Computed values

crystal & symmetry & method & result \\
\hline
C$_{10}$H$_9$Cl$_2$N$_3$Zn & P$\bar{1}$ & r2SCAN+rVV10 & Zn 3d orbital occupancy per atom 10; occupied Zn 3d band centre relative to the VBM -5.38 eV; C 2p orbital occupancy per atom 2.8; occupied C 2p band centre relative to the VBM -5.35 eV; N 2p orbital occupancy per atom 3.7; occupied N 2p band centre relative to the VBM -5.52 eV \\
BiSe$_6$Sn$_3$ & P2$_1$/m & r2SCAN+rVV10 & Bi 6s orbital occupancy per atom 2.0; occupied Bi 6s band center relative to the Fermi level -10.85 eV; Bi 6p orbital occupancy per atom 2.3; Sn 5s orbital occupancy per atom 1.6; occupied Sn 5s band center relative to the Fermi level -6.86 eV; Sn 5p orbital occupancy per atom 1.9 \\
Br$_7$Cr$_3$Se & P3m1 & r2SCAN+U+rVV10 & Cr 3d orbital occupancy per atom 4.6; occupied Cr 3d band centre relative to the VBM -2.19 eV; Se 4p orbital occupancy per atom 4.4; occupied Se 4p band centre relative to the VBM -1.69 eV; Br 4p orbital occupancy per atom 5.3; occupied Br 4p band centre relative to the VBM -2.27 eV \\
La$_2$Mg$_3$Ni$_2$Zn & Cm & r2SCAN meta-GGA & La 5d orbital occupancy per atom 2.9; occupied La 5d band center relative to the Fermi level -1.86 eV; La 4f orbital occupancy per atom 0.2; occupied La 4f band center relative to the Fermi level -1.22 eV; Ni 3d orbital occupancy per atom 9.0; occupied Ni 3d band center relative to the Fermi level -1.70 eV \\
In$_2$Se$_4$Te & I4/m & r2SCAN+rVV10 & In 5s orbital occupancy per atom 1.0; occupied In 5s band centre relative to the VBM -5.75 eV; In 5p orbital occupancy per atom 1.6; Te 5s orbital occupancy per atom 2.0; occupied Te 5s band centre relative to the VBM -9.96 eV; Te 5p orbital occupancy per atom 3.7 \\
Ti3Si & Pmmn & r2SCAN meta-GGA & Ti 3d orbital occupancy per atom 3.0; occupied Ti 3d band center relative to the Fermi level -1.52 eV; Si 3p orbital occupancy per atom 3.2; occupied Si 3p band center relative to the Fermi level -3.41 eV \\
Rh$_2$Y$_3$ & P$\bar{3}$m1 & r2SCAN meta-GGA & Y 4d orbital occupancy per atom 2.0; occupied Y 4d band center relative to the Fermi level -2.01 eV; Rh 4d orbital occupancy per atom 8.4; occupied Rh 4d band center relative to the Fermi level -2.44 eV \\
AcOsSi$_2$ & P2$_1$/m & r2SCAN meta-GGA & Si 3p orbital occupancy per atom 2.7; occupied Si 3p band center relative to the Fermi level -3.47 eV \\
Ba3MgTc2O9 & P-3m1 & r2SCAN meta-GGA & Ba 5p orbital occupancy per atom 5.9; occupied Ba 5p band centre relative to the VBM -11.73 eV; Tc 4d orbital occupancy per atom 4.6; occupied Tc 4d band centre relative to the VBM -4.48 eV; O 2p orbital occupancy per atom 5.1; occupied O 2p band centre relative to the VBM -3.67 eV \\
L12 Al$_3$Hf & - & r2SCAN meta-GGA & Hf 5d orbital occupancy per atom 3.6; occupied Hf 5d band center relative to the Fermi level -2.99 eV; Al 3p orbital occupancy per atom 2.1; occupied Al 3p band center relative to the Fermi level -4.29 eV \\
C20H10N4O2 & P-1 & r2SCAN+rVV10 & C 2p orbital occupancy per atom 2.6; occupied C 2p band centre relative to the VBM -5.60 eV; H 1s orbital occupancy per atom 0.6; occupied H 1s band centre relative to the VBM -6.67 eV; O 2p orbital occupancy per atom 4.6; occupied O 2p band centre relative to the VBM -4.21 eV \\
InPt$_2$Zn & I4/mmm & r2SCAN meta-GGA & Pt 5d orbital occupancy per atom 9.1; occupied Pt 5d band center relative to the Fermi level -3.72 eV; Zn 3d orbital occupancy per atom 10; occupied Zn 3d band center relative to the Fermi level -7.90 eV; In 5s orbital occupancy per atom 1.2; occupied In 5s band center relative to the Fermi level -7.18 eV \\
Sc3Cu2Ag3 & P-62m & r2SCAN meta-GGA & Sc 3d orbital occupancy per atom 1.9; occupied Sc 3d band center relative to the Fermi level -1.95 eV; Cu 3d orbital occupancy per atom 9.7; occupied Cu 3d band center relative to the Fermi level -3.53 eV; Ag 4d orbital occupancy per atom 9.8; occupied Ag 4d band center relative to the Fermi level -5.20 eV \\
C$_2$ZnZr$_3$ & P6$_3$/mmc & r2SCAN meta-GGA & Zr 4d orbital occupancy per atom 2.9; Zn 3d orbital occupancy per atom 9.9; occupied Zn 3d band center relative to the Fermi level -6.77 eV; C 2p orbital occupancy per atom 3.3; occupied C 2p band center relative to the Fermi level -2.91 eV \\
Ba$_3$GaO$_9$Sb$_2$ & P$\bar{3}$m1 & r2SCAN meta-GGA & Sb 5s orbital occupancy per atom 0.9; occupied Sb 5s band center relative to the Fermi level -9.30 eV; Sb 5p orbital occupancy per atom 1.1; occupied Sb 5p band center relative to the Fermi level -7.17 eV; O 2p orbital occupancy per atom 5.1; occupied O 2p band center relative to the Fermi level -4.65 eV \\
Li$_8$O$_{11}$Rh$_4$ & P1 & r2SCAN meta-GGA & Rh 4d orbital occupancy per atom 7.2; occupied Rh 4d band center relative to the Fermi level -3.26 eV; O 2p orbital occupancy per atom 5.0; occupied O 2p band center relative to the Fermi level -3.84 eV \\
GaZr$_5$ & Cmmm & r2SCAN meta-GGA & Zr 4d orbital occupancy per atom 3.1; occupied Zr 4d band center relative to the Fermi level -1.44 eV; Ga 4s orbital occupancy per atom 1.2; occupied Ga 4s band center relative to the Fermi level -6.70 eV; Ga 4p orbital occupancy per atom 2.5; occupied Ga 4p band center relative to the Fermi level -2.27 eV \\
HfAu6Zn6 & P6/mmm & r2SCAN meta-GGA & Hf 5d orbital occupancy per atom 3.3; occupied Hf 5d band center relative to the Fermi level -3.10 eV; Au 5d orbital occupancy per atom 9.7; occupied Au 5d band center relative to the Fermi level -5.16 eV; Zn 3d orbital occupancy per atom 10; occupied Zn 3d band center relative to the Fermi level -7.99 eV \\
Ca$_3$Ge$_4$Ru$_4$ & I$\bar{4}$3m & r2SCAN meta-GGA & Ru 4d orbital occupancy per atom 7.6; occupied Ru 4d band center relative to the Fermi level -2.33 eV; Ge 4s orbital occupancy per atom 1.5; occupied Ge 4s band center relative to the Fermi level -9.07 eV; Ge 4p orbital occupancy per atom 3.1; occupied Ge 4p band center relative to the Fermi level -3.11 eV \\
Pb3O2(SO3) & Cmc21 & r2SCAN+rVV10 & Pb 6s orbital occupancy per atom 1.7; occupied Pb 6s band centre relative to the VBM -5.91 eV; Pb 6p orbital occupancy per atom 1.1; occupied Pb 6p band centre relative to the VBM -2.91 eV; S 3p orbital occupancy per atom 2.1; occupied S 3p band centre relative to the VBM -5.51 eV \\
Ba$_2$Bi$_3$CaPt$_4$ & P$\bar{4}$m2 & r2SCAN+rVV10 & Ba 5p orbital occupancy per atom 6.0; occupied Ba 5p band center relative to the Fermi level -13.80 eV; Pt 5d orbital occupancy per atom 9.3; occupied Pt 5d band center relative to the Fermi level -3.03 eV; Bi 6s orbital occupancy per atom 1.8; occupied Bi 6s band center relative to the Fermi level -11.40 eV \\
Tl2MgTe2 & Ibam & r2SCAN+rVV10 & Tl 6s orbital occupancy per atom 1.9; occupied Tl 6s band centre relative to the VBM -4.81 eV; Tl 6p orbital occupancy per atom 1.1; Te 5s orbital occupancy per atom 1.8; occupied Te 5s band centre relative to the VBM -10.41 eV; Te 5p orbital occupancy per atom 4.7 \\
Zr5Al3P & P63/mcm & r2SCAN meta-GGA & Zr 4d orbital occupancy per atom 3.1; occupied Zr 4d band center relative to the Fermi level -1.67 eV; Al 3p orbital occupancy per atom 2.4; occupied Al 3p band center relative to the Fermi level -1.71 eV; P 3p orbital occupancy per atom 3.5; occupied P 3p band center relative to the Fermi level -3.93 eV \\
Cu$_4$GeZn$_2$ & Cmmm & r2SCAN meta-GGA & Cu 3d orbital occupancy per atom 9.8; occupied Cu 3d band center relative to the Fermi level -3.26 eV; Zn 3d orbital occupancy per atom 10; occupied Zn 3d band center relative to the Fermi level -7.54 eV; Ge 4s orbital occupancy per atom 1.6; occupied Ge 4s band center relative to the Fermi level -8.55 eV \\
F$_8$OW$_2$ & P2/c & r2SCAN+U+rVV10 & W 5d orbital occupancy per atom 3.0; occupied W 5d band centre relative to the VBM -5.39 eV; O 2p orbital occupancy per atom 4.7; occupied O 2p band centre relative to the VBM -4.73 eV; F 2p orbital occupancy per atom 5.5; occupied F 2p band centre relative to the VBM -5.14 eV \\
CoFe$_2$V & P4/mmm & r2SCAN meta-GGA & V 3d orbital occupancy per atom 4.0; occupied V 3d band center relative to the Fermi level -2.76 eV; Fe 3d orbital occupancy per atom 6.7; occupied Fe 3d band center relative to the Fermi level -3.42 eV; Co 3d orbital occupancy per atom 7.7; occupied Co 3d band center relative to the Fermi level -3.05 eV \\
Ca$_2$Ge$_4$IrPd$_3$ & P$\bar{4}$m2 & r2SCAN meta-GGA & Ge 4p orbital occupancy per atom 3.0; occupied Ge 4p band center relative to the Fermi level -3.58 eV \\
Sc6MgZr & P4/mmm & r2SCAN meta-GGA & Sc 3d orbital occupancy per atom 1.9; occupied Sc 3d band center relative to the Fermi level -0.87 eV; Zr 4d orbital occupancy per atom 3.4; occupied Zr 4d band center relative to the Fermi level -0.92 eV \\
Pr2Ru3Ge5 & Ibam & r2SCAN meta-GGA & Ge 4p orbital occupancy per atom 2.6; occupied Ge 4p band center relative to the Fermi level -3.43 eV \\
K3Dy2YO6 & C2/m & r2SCAN meta-GGA & O 2p orbital occupancy per atom 5.0; occupied O 2p band centre relative to the VBM -1.06 eV \\
C13H14N4OS & P21 & r2SCAN+rVV10 & C 2p orbital occupancy per atom 2.7; occupied C 2p band centre relative to the VBM -5.38 eV; H 1s orbital occupancy per atom 0.7; occupied H 1s band centre relative to the VBM -5.86 eV; O 2p orbital occupancy per atom 4.7; occupied O 2p band centre relative to the VBM -3.17 eV \\
K$_2$NbO$_4$Tl & Fmm2 & r2SCAN meta-GGA & K 3p orbital occupancy per atom 6.0; occupied K 3p band centre relative to the VBM -12.27 eV; Tl 6s orbital occupancy per atom 1.8; occupied Tl 6s band centre relative to the VBM -3.71 eV; Tl 6p orbital occupancy per atom 0.6; occupied Tl 6p band centre relative to the VBM -2.22 eV \\